Calculated properties

Within DFT-r2SCAN, GaN (wurtzite), Zn content 4.17% and Ge content 4.17% of cation sites (stress-free, Ga44Zn2Ge2N48 SQS supercell, one configuration) (remark: not checked against measurements) is found to have a kt² of 1.4 %. Within DFT (LDA), wurtzite ZnO with Li on 8.33% of the cation sites and Al on 8.33% of the cation sites (stress-free, one quasi-random Zn40Li4Al4O48 cell) (remark: not checked against measurements) is found to have a kt² of 8.1 %. Within DFT-PBEsol, wurtzite ZnO with Mg on 50% of the cation sites ((0001) film at -3% biaxial strain, one quasi-random Zn24Mg24O48 cell) (remark: not checked against measurements) is found to have a kt² of 6.1 %. wurtzite Al0.75Sc0.25N alloyed with Y at 8.33% of the cation sites (stress-free, Al32Sc12Y4N48 SQS supercell, one configuration) was studied in DFT-HSE06 (remark: the same calculation in r2SCAN+rVV10 missed its lab check), where its kt² equals 18.3 %.